Crystal; Space group; System; Functional; Remark; Result
AuIn4Pd (101); No. 123; t_film = 11.1 Å; PBEsol; -; surface energy 0.80 J/m²
BiLa2O2; No. 139; Hf dopant on a Bi site (HfBi), site fraction 1/5; r2SCAN; -; substitution energy 3.35 eV
Hf2Te8TiV; No. 12; -; v2-sregTM; -; "density of states within about 0.4 eV of the Fermi level 0.423 states/eV per atom; spin polarisation near the Fermi level 37.00 %; largest spin moment on one atom 1.537 μB"
stannite Cu2GeS4Zn; -; Co dopant on a Cu site (CoCu), site fraction 1/10; HSE06; -; "calculated gap between filled and empty levels 0.928 eV; net spin moment of the cell 2 μB; largest spin moment on one atom 1.889 μB"
As3B5Sb2 (100); No. 5; t_film = 3.9 Å; r2SCAN; -; "mean distance to the nearest neighbour 1.966 Å; distance between the film's outermost nuclei 3.623 Å; shortest distance between two atoms 1.550 Å"
Sr2MoO5; C2/m; Y substituting for Sr (6-fold site), 1 in 8; HSE06; -; substitution energy -1.09 eV
HfMg2Sc3; No. 123; -; r2SCAN; doubtful; Poisson's ratio (Hill average) 0.235
AsInO4; No. 63; neutral As vacancy defect (VAs), 36-site supercell, all Δμ = 0 relative to the elemental phases; PBEsol; doubtful: the cell isn't fully relaxed; formation energy 7.79 eV
ScCuO2; -; (11-20) film, about 10 Å thick; HSE06; -; electron affinity 1.39 eV
Hg2S2SeSn4Te3; No. 6; -; PBEsol; doubtful: the gap is so narrow that the bands may be inverted; electron effective mass 0.14 electron masses
Cu2In3; No. 164; neutral In vacancy defect (VIn) (6-fold site), 30-site supercell; EV93; -; density of states within about 0.4 eV of the Fermi level 0.347 states/eV per atom
Pd8Pt2Sn; No. 12; -; r2SCAN-L; -; calculated band gap 0.00 eV
MnGa; R-3m; Hg substituting for Ga (site 2 of 3), 1 in 13; HSE12s; -; "density of states within about 0.4 eV of the Fermi level 0.398 states/eV per atom; spin polarisation near the Fermi level -27.00 %; net spin moment of the cell 49.79 μB; largest spin moment on one atom 4.088 μB"
Na2O4Pd3; No. 71; Cu dopant on a Pd site (CuPd) (site 2 of 2), site fraction 1/12; r2SCAN; -; substitution energy -0.24 eV
FeLa2O6Sn (11-20); No. 148; t_film = 11.6 Å; r2SCAN; not the ground state; surface energy 0.69 J/m²
Na2Nb2Se3S; P3m1; -; PET-OMAD-S (machine-learned potential); -; volume 19.4 Å³ per atom
MnN3Zn2 (110); No. 36; t_film = 9.4 Å; PBEsol+DMFT; not the ground state; "largest lasting moment of a d shell in the paramagnet 2.123 μB; largest instantaneous moment of a d shell 2.598 μB"
AsRhTi; No. 62; Zr dopant on a Ti site (ZrTi), Zr doping level: 12.5%; r2SCAN; doubtful: the average over energy may be far from the value at the Fermi level itself, and can even change the other way; density of states within about 0.4 eV of the Fermi level 0.394 states/eV per atom
CLa6N2 (110); No. 2; t_film = 9.2 Å; HSE06; -; calculated band gap 0.00 eV
SnPt2Se6; P-31m; sheet, 2 layers; LDA; -; electron affinity 4.67 eV
TiRu3Al2; Cmmm; (010) surface, 19.0 Å film; HSE06; -; work function 4.71 eV
Co5Fe (10-10); No. 189; t_film = 3.7 Å; LDA; -; magnetic moment 1.91 μB per atom
Ca2Ni3O8 (110); No. 12; t_film = 10.0 Å; HSEsol; -; electron affinity 4.55 eV
Al2CuPt2Ti; No. 10; -; HSEsol; -; calculated band gap 0.00 eV